PBEsol at r2SCAN's lattice run on diamond cubic Si (Fd-3m), Pt on Si's site next to interstitial O, charge +1, Cs symmetry, local vibrational mode: the 2nd highest of 2, mostly of atoms other than the defect's O finished: harmonic vibrational frequency (64-site supercell, single k-point) = 581 cm^-1